Calculated properties

- AlH(CH₃)₂ adsorbed on the F-precovered (9.8 nm⁻²), Al/Ir-terminated IrAl(110) surface, slab cell with a surface area of 1.02 nm²: rev-vdW-DF2 (remark: the surface itself rearranges; the layer rearranges into a higher form than its reference, and a lower one may exist; an adsorbed state may be short-lived; it may split as it lands; the layer has a lower arrangement that the search missed; the search may have missed a lower arrangement of the layer; may include a further rebuilding of the surface) minimum adsorbate–surface Al–Ir distance 2.73 angstrom, shortest Al_ads–Al_surf distance 2.89 angstrom, minimum adsorbate–surface C–Ir distance 2.25 angstrom, minimum adsorbate–surface H–Ir distance 1.64 angstrom, longest Al-C bond length in the adsorbate 2.28 angstrom, Al–H bond length in the adsorbate 1.98 angstrom